DFT results

Within r²SCAN, interstitial H at the Σ9 (221)[1-10] symmetric tilt grain boundary in diamond-cubic Si (charge 0, GB area of 1.33 nm² per solute atom) (remark: not checked against measurements) is found to have an impurity segregation energy at the preferred site with respect to an interstitial position in bulk Si (negative = exothermic) of -0.23 eV.